DFT results

Compound, Space group, Theory, Remark, me* [m₀]
NaCl-type strontium monotelluride, -, DFT (PBEsol), -, 0.33
cubic CdZn3O4, P-43m, MS2, doubtful: the gap is so narrow that the bands may be inverted, 0.06